Calculated properties

bare, unpassivated (100) TiN, N atom (bonded to 2 C and Si) of intact adsorbed SiH3(NiPr2), coverage 0.86 per nm²
functional: r2SCAN+rVV10
shortest bond length N-C: 1.49 Å
longest bond length N-C: 1.50 Å
bond length N-Si: 1.77 Å
height above the adsorbate-free surface's top heavy atom: 2.7 Å

oxygen vacancy in amorphous indium–gallium–zinc oxide (In:Ga:Zn atomic ratio 1:1:2), mean over O sites bonded to 2 In + 1 Zn
functional: r2SCAN
remark: a learned potential made the glass; not checked against measurements
energy relative to the average O site (charge +2): -0.25 eV

TiSi2 (Fddd), Rh migration by the vacancy mechanism, on Ti's site, paired with a vacancy of Ti, axes a < b < c
functional: r2SCAN
remark: not checked against measurements
solute-vacancy binding energy (positive if they attract): 0.46 eV

the reaction MoH(Cp)* → Mo(Cp)* + H* on Si-terminated tetragonal MoSi2(112)
functional: harmonic transition-state theory on rev-vdW-DF2
remark: this method missed its lab check on barriers
log10 of the forward rate constant in s⁻¹ (200 °C): 12.6
log10 of the forward rate constant in s⁻¹ (300 °C): 12.7
log10 of the forward rate constant in s⁻¹ (400 °C): 12.8
log10 of the backward rate constant in s⁻¹ (300 °C, per site at unit coverages): 5.7

monoclinic HfO₂, B incorporated on the Hf sublattice (B_Hf), in its lowest form at each charge
functional: HSE06
remark: not checked against measurements
change in formation energy at a hydrostatic volume change of -1.5% (charge -1, Fermi level at the valence band top): 55 meV
change in formation energy at a hydrostatic volume change of +1.5% (charge -1, Fermi level at the valence band top): -33 meV
change in formation energy at -2% biaxial strain in the (001) plane (charge -1, Fermi level at the valence band top): 22 meV
change in formation energy at +2% biaxial strain in the (001) plane (charge -1, Fermi level at the valence band top): -99 meV
change in formation energy at -1% strain under uniaxial stress along [100] (charge -1, Fermi level at the valence band top): 89 meV
change in formation energy at +1% strain under uniaxial stress along [100] (charge -1, Fermi level at the valence band top): -90 meV

clean NiSi(010) (Pnma setting, b the shortest axis), Ge atom (in GeH3; bonded to 3 H, and to Si and 2 Ni of the surface) of reacted GeH4 (split into GeH3 (on Ni and Si) and H (on Si)), coverage 0.89 per nm²
functional: PBEsol ΔSCF on r2SCAN+rVV10 geometries
remark: its lab check passed, but had no case like this; the thin slab distorts; the surface is metastable, as it has a lower form; a 3p hole stands in for the 3d one; other products may be lower
core-level Ge 3d5/2 binding energy (from the Fermi level, calibrated to one measured line): 29.81 eV

polar Pca2₁ phase of Hf₀.₅Zr₀.₅O₂ with 6.25 cat.% Cr and compensating vacancies on 1.56% of O sites, stress-free, one quasi-random Hf15Zr15Cr2O63 cell
functional: r2SCAN+rVV10
mean Born effective charge of Cr: 3.42 e
mean Born effective charge of Hf: 5.22 e
mean Born effective charge of Zr: 5.33 e
mean Born effective charge of O: -2.62 e

O-site-doped InGaZnO₄ (R3m, F/(F + O) = 1.56 at.%, N_F = 7.7×10²⁰ cm⁻³), crystal with Ga and Zn in separate layers, periodic array of neutral dopants, site beside 1 Ga and 3 Zn, at the undoped r2SCAN lattice, site symmetry 3m, no spin-orbit coupling
functional: TASK on r2SCAN geometries
remark: not checked against measurements; another form is close in energy, and other methods may prefer it
band velocity relative to the undoped band's (corrected for the array's band folding, at the Fermi surface): 1
spectral weight kept by the unfolded band (at the Fermi surface): 99 %
share of the band on F (at the Fermi surface): 0.3 %
share of the band on the replaced atom before doping (at the Fermi surface): 0.7 %

hydroxylated monoclinic ZrO2(-111), with 4.5 bridging OH per nm², etch step HCl(g) → Cl (on 1 Zr) + H (on 1 O) (HCl splitting its H-Cl bond, starting over Zr and O), 1.33 nm² cell
functional: RPBE//r2SCAN+rVV10
remark: not checked against measurements
reaction energy (from the separated reactants to the product): -0.76 eV

InP (F4̄3m), in tension along [210], other stresses relaxed
functional: r2SCAN
volume change (at 15% tensile strain): 5.2 %
volume change (at 17.5% tensile strain): 5.7 %
volume change (at 20% tensile strain): 6.0 %
volume change (at 22.5% tensile strain): 5.9 %
volume change (at 25% tensile strain): 4.9 %
volume change (at 26.2% tensile strain): 4.2 %

amorphous Ga-Zn mixed oxide with a molar Ga-to-Zn ratio of 1:2, O atom (bonded to 2 Ga and 1 Zn; 2.72 Å from the defect) at an O vacancy holding one H (charge +1; as H on metal; the missing O was bonded to 2 Ga and 2 Zn; nearest metals Ga at 1.7 Å, Zn at 2.5 Å, Zn at 2.7 Å, Zn at 3.4 Å and Ga at 3.6 Å)
functional: HSE06 on r2SCAN geometries
remark: such values missed their lab check; a learned potential made the glass; includes a lasting rearrangement of the glass
quadrupole coupling C_Q of ¹⁷O: 5.45 MHz

clean Ge(001)-(2×1) apart from the reaction site, reaction C(CH3)3* → H* + CH2C(CH3)2(g) (β-hydride elimination; the group's β H atom goes to a surface Ge atom that is two bonds from its site) at the two atoms of one dimer (Ge-C(CH3)3 and Ge-H), 2.56 nm² cell
functional: r2SCAN+rVV10
remark: not checked against measurements
activation barrier: 1.91 eV
reverse barrier (from the adsorbed products): 1.10 eV

the aqueous cleavage of the Nb-O bond of NbO(OH)2-ONbO(OH)2 (a cluster model of Nb2O5) by HF2⁻, 3 further explicit waters, etchant at 1 mol/L, a path on which the metal first binds the new group
functional: ωB97M-V/C-PCM//B3LYP-D4
remark: this method missed its lab check; in ωB97M-V/SMD it lies below a neighboring minimum, so is no barrier from that side; includes the metal's uptake of water; the metal may hold too few waters; forms with a further bridge, which can be much lower, were left out
Gibbs energy of the first transition state relative to the separated reactants (Nb-F forms and H transfer, 25 °C): -33.4 kJ/mol

amorphous SiO₂ with an OH coverage of 4.1 nm⁻², etch step (*O)2SiF(OH) + HCl(g) → (*O)2SiClF + H2O(g) (HCl replacing OH), at a site where one Si atom starts bonded to F at 1.59, O at 1.59, O at 1.61, O at 1.63 Å, 1.45 nm² cell
functional: transition-state theory on RPBE//r2SCAN+rVV10
remark: r2SCAN+rVV10 missed its lab check on barriers; one patch of a glass that a learned potential made; one site of one small amorphous model; the reference surface relaxed to a lower form; the surface is metastable, as it has a lower form
log10 of the rate of crossing the barrier in s⁻¹ (from the gas at 1 Torr, per free site, 25 °C): -15.1
log10 of the rate of crossing the barrier in s⁻¹ (from the gas at 1 Torr, per free site, 250 °C): -7.8
log10 of the rate of crossing the barrier in s⁻¹ (from the gas at 1 Torr, per free site, 600 °C): -3.8

a-InGaZnO₄ (low density, 5.53 g/cc), nearest metal to an H on metal at interstitial H (charge -1)
functional: LAK on r2SCAN geometries
remark: such values missed their lab check; a learned potential made the glass; most sites include a lasting rearrangement of the glass; most sites probably have a lower form
size of the quadrupole coupling C_Q of ⁷¹Ga (mean over 7 sites where that is Ga): 21.2 MHz
size of the quadrupole coupling C_Q of ⁷¹Ga (lowest of 7 sites where that is Ga): 7.5 MHz
size of the quadrupole coupling C_Q of ⁷¹Ga (highest of 7 sites where that is Ga): 34.0 MHz
scatter (1σ) of the size of the quadrupole coupling C_Q of ⁷¹Ga (over 7 sites where that is Ga): 9.3 MHz
size of the quadrupole coupling C_Q of ⁷¹Ga (mean over the 3 sites where it's bonded to 3 O and 1 H): 29.5 MHz
size of the quadrupole coupling C_Q of ⁷¹Ga (mean over the 4 sites where it's bonded to 4 O and 1 H): 14.9 MHz

fluorine-passivated Si(100)-2×1 surface with a single F on every dimer atom, C atom (bonded to 3 H and N; one of 2 alike) of intact adsorbed HNMe2, coverage 0.85 per nm²
functional: r2SCAN on r2SCAN+rVV10 geometries
Bader charge of C (ground state): 0.26 e
Bader charge of C (with the core hole, counting its charge): -0.77 e
adsorbate's gain of Bader electrons with the core hole (which overstates the charge transfer): 0.16